First-principles data

With LDA, we obtain for a sheet of ZrTiSe4 (-1% biaxial strain in its plane) a density of states within about 0.2 eV of the Fermi level of 0.209 states/eV per atom, an energy relative to the unstrained cell of 2.209 meV/atom and a mean in-plane stress, positive in tension of -0.836 N/m.
Calculations on LiPTe₂ [R3m] with PET-MAD-S 1.6 (machine-learned potential) yield a formation energy of -0.23 eV/atom.